| Formula | Space group | System | Method | Remark | Result | measured |
|---|---|---|---|---|---|---|
| VCrW | I4mm | - | WC | - | D(E) averaged from about 0.2 eV below to about 0.2 eV above E$_F$ 0.480 states/eV per atom; average Fermi velocity 6.040 10⁵ m/s | - |
| Ca$_3$Pd$_2$Au | P4/mmm | - | vdW-DF | doubtful: it includes the strain energy of another functional's geometry | ΔE$_f$ -0.84 eV/atom | - |
| InPtAl$_5$ | P4/mmm | - | HSE | - | theoretical band gap 0.00 eV | - |
| Cu$_2$HgGeS$_2$Te$_2$ | C2 | +2% biaxial strain in the (010) plane | r²SCAN | doubtful: the gap is so narrow that the bands may be crossed or inverted | theoretical band gap 0.08 eV | - |
| zinc-blende indium(III) nitride | - | -1.6% biaxial strain in the (001) plane | mBJ | - | theoretical band gap 0.59 eV | unstrained InN (zincblende, F-43m): band gap 0.61 eV (direct) |
| GaAl$_6$As$_5$Sb$_2$ | R3m | - | GGA-PBEsol | - | atomic volume 24.5 Å^3/atom | - |
| TlInS | Cmcm | - | GGA-PBEsol | - | ΔE$_f$ -0.32 eV/atom | - |
| SbNSe | P2$_1$/c | - | sX-LDA | doubtful: the cell isn't fully relaxed | theoretical band gap 1.39 eV | - |
| ScTaB4 | Immm | - | SevenNet-l3i5 (machine-learned potential) | - | bulk modulus K 237 GPa | - |
| ScIn$_2$AlN$_4$ | R$\bar{3}$m | +1.2% biaxial strain in the (0001) plane | r²SCAN | - | strain energy 4.547 meV per atom; mean in-plane stress σ$_∥$ (positive = tensile) 5.601 GPa | - |
| BaCrNiAs2 | I-4m2 | at 4 GPa | GGA-PBEsol | - | D(E) averaged from about 0.2 eV below to about 0.2 eV above E$_F$ 0.516 states/eV per atom; spin polarization near E$_F$ 36.59 %; largest local magnetic moment (spin contribution) 1.938 Bohr magnetons | - |
| Y$_2$CoGe | Amm2 | - | PET-OMat-S (machine-learned potential) | - | softest optical mode frequency at q = 0 (negative if unstable) 111.1 cm⁻¹ | - |
| Rh5Zn | P4/mmm | +0.8% biaxial strain in the (001) plane | rVV10 | - | atomic volume 14.5 Å^3/atom | - |
| ScInS3 | P21/m | +1.5% uniaxial strain along [010], other dimensions held | PET-OMat-S+D3(BJ) (machine-learned potential) | without LO-TO splitting | highest Γ-point phonon frequency 360 cm⁻¹ | - |
| zinc-blende strontia | - | - | r²SCAN | - | theoretical direct band gap 3.733 eV | SrO (NaCl structure, Fm-3m): smallest direct gap 5.79 eV (2 K, at X) |
| δ-Pd$_2$Al$_3$ | - | +2% biaxial strain in the (11-20) plane, other dimensions held | HSE | - | theoretical band gap 0.00 eV | - |
| PbSi$_4$C$_5$ | I$\bar{4}$m2 | - | optB88-vdW | doubtful | electron effective mass m* 0.34 m_0 | - |
| Pt3Se8 | R-3 | - | r²SCAN-L | - | atomic volume 21.4 Å^3/atom | - |
| As$_2$SSe$_2$ | R$\bar{3}$m | - | HSE06+D3 | without LO-TO splitting | highest Γ-point phonon frequency 280 cm⁻¹ | - |
| MoRuIrO$_6$ | P3m1 | -0.5% biaxial strain in the (0001) plane | HSE | - | magnetic moment 0.21 μB per atom | - |
| HfTiNb2Se8 | C2/m | - | rVV10 | - | D(E) averaged from about 0.4 eV below to about 0.4 eV above E$_F$ 0.535 states/eV per atom; Voigt–Reuss–Hill shear modulus 25.63 GPa; E$_{VRH}$ 63.56 GPa; maximum phonon frequency at Γ (simulation cell) 271.2 cm⁻¹; mixing energy relative to HfNbSe$_4$ and TiNbSe$_4$ in the P2/m structure 3.787 meV per atom; polycrystalline Poisson's ratio ν (Hill average) 0.240 | - |
| Mn$_3$PdPt$_2$Ni$_6$ | C2/m | - | SOGGA | - | magnetic moment 1.15 μB per atom | - |
| MgY2Sc | P4/mmm | - | r²SCAN | - | atomic volume 28.6 Å^3/atom | - |
| CdSiN$_2$ | I$\bar{4}$2d | - | LDA | without LO-TO splitting | highest Γ-point phonon frequency 910 cm⁻¹ | - |